DFT results

With DFT (PBEsol), we obtain for PbB2S4 (I422, #97) (on the lattice of PbB2Se4) a mean nearest-neighbour (NN) spacing of 2.141 angstrom and a mean distance d_avg of the 2 nearest atoms from the S site of 1.965 angstrom.
Calculations on TiCr2AlC2 (P63/mmc) (+3.38% shear strain between [11-20] and [0001]) with DFT (PBEsol) yield a mean nearest-neighbour (NN) spacing of 2.076 angstrom, a min. Ti–1NN distance of 2.111 angstrom and a longest Ti–X distance (X = first-shell neighbor) of 2.142 angstrom.
With DFT (r2SCAN), we obtain for PtNi3Si4 (Cmc21) (+1.5% shear strain between [100] and [010]) a mean nearest-neighbour (NN) spacing of 2.301 angstrom, a min. Pt–1NN distance of 2.372 angstrom and a longest Pt–X distance (X = first-shell neighbor) of 2.806 angstrom.
Calculations on stannite SnZnCu2Se4 (+2.25% shear strain between [110] and [001]) with DFT (r2SCAN) yield a mean nearest-neighbour (NN) spacing of 2.435 angstrom, a min. Se–1NN distance of 2.405 angstrom and a longest Se–X distance (X = first-shell neighbor) of 2.594 angstrom.
Calculations on fluorite-type Sn2Pt (+4.5% shear strain between [110] and [001]) with DFT (r2SCAN) yield a mean nearest-neighbour (NN) spacing of 2.770 angstrom, a min. Pt–1NN distance of 2.770 angstrom and a longest Pt–X distance (X = first-shell neighbor) of 2.845 angstrom.
With DFT (r2SCAN), we obtain for SrPd5Ga2 (Immm) (+2.4% biaxial strain in the (100) plane, other dimensions held) a mean nearest-neighbour (NN) spacing of 2.600 angstrom, a min. Sr–1NN distance of 3.360 angstrom and a longest Sr–X distance (X = first-shell neighbor) of 3.987 angstrom.
Calculations on FeCs2BrF6 (I4/mmm, #139) (+2.4% uniaxial strain along [110], other dimensions held) with DFT (r2SCAN) yield a mean nearest-neighbour (NN) spacing of 2.195 angstrom, a min. Cs–1NN distance of 3.266 angstrom and a longest Cs–X distance (X = first-shell neighbor) of 3.559 angstrom.
Calculations on RbBr3 (R-3m) (on the lattice of KBr3) with hybrid DFT (HSE06) yield a mean nearest-neighbour (NN) spacing of 2.733 angstrom and a mean distance d_avg of the 6 nearest atoms from the Rb site of 3.378 angstrom.
Calculations on LaAg2O4 (I41/a) (+1.5% biaxial strain in the (001) plane, other dimensions held) with DFT (r2SCAN) yield a mean nearest-neighbour (NN) spacing of 2.141 angstrom, a min. Ag–1NN distance of 2.073 angstrom and a longest Ag–X distance (X = first-shell neighbor) of 2.092 angstrom.
With DFT (r2SCAN), we obtain for VTiGe (I4/mmm, #139) (+4.5% shear strain between [100] and [001]) a mean nearest-neighbour (NN) spacing of 2.568 angstrom, a min. Ge–1NN distance of 2.570 angstrom and a longest Ge–X distance (X = first-shell neighbor) of 2.640 angstrom.
Calculations on Co3Mo2Si (P6_3/mmc, #194) (on the lattice of Mn2Co3Si) with DFT (r2SCAN) yield a mean nearest-neighbour (NN) spacing of 2.449 angstrom and a mean distance d_avg of the 16 nearest atoms from the Mo site of 2.778 angstrom.
Calculations on YNaRbCsCl6 (F-43m, #216) (-2.4% biaxial strain in the (001) plane, other dimensions held) with DFT (PBEsol) yield a mean nearest-neighbour (NN) spacing of 2.797 angstrom, a min. Rb–1NN distance of 3.661 angstrom and a longest Rb–X distance (X = first-shell neighbor) of 3.706 angstrom.